| formula | case | functional | remark | ¹⁷O NMR quadrupolar coupling parameter C_Q [MHz] |
|---|---|---|---|---|
| reduced-density amorphous InGaZnO4 (ρ = 5.53 g cm⁻³) | O atom (bonded to 3 In and 1 Ga; 3.49 Å from the defect) at an O vacancy (charge 0; the missing O was bonded to 3 In and 1 Ga; nearest metals In at 1.5 Å, Ga at 1.8 Å, In at 2.6 Å, In at 2.7 Å and Ga at 3.2 Å) | HSE06 on r2SCAN geometries | such values missed their lab check; a learned potential made the glass; includes a lasting rearrangement of the glass | -2.53 |